Computed values

1. W6PtCu [Pm-3]: PET-OMat-S (machine-learned potential) shear modulus (Hill average) 88.02 GPa, Young's modulus (Hill average) 238.1 GPa, elastic constant C11 507.8 GPa, elastic constant C12 149.1 GPa, elastic constant C44 52.27 GPa
2. Ti4PtZn [C2/m]: SevenNet-0 (machine-learned potential) shear modulus (Hill average) 20.18 GPa, Young's modulus (Hill average) 57.63 GPa
3. SiPSe3 [P21/c]: PET-OMAD-S (machine-learned potential) shear modulus (Hill average) 12.02 GPa, Young's modulus (Hill average) 29.91 GPa, Poisson's ratio (Hill average) 0.244, longitudinal speed of sound in a polycrystal 2.911 km/s, transverse speed of sound in a polycrystal 1.694 km/s, elastic Debye temperature 195.4 K
4. MgZnSe2 [P4/mmm]: SevenNet-0 (machine-learned potential) shear modulus (Hill average) 31.87 GPa, Young's modulus (Hill average) 82.59 GPa, elastic constant C11 111.5 GPa, elastic constant C12 39.41 GPa, elastic constant C13 50.43 GPa, elastic constant C33 102.6 GPa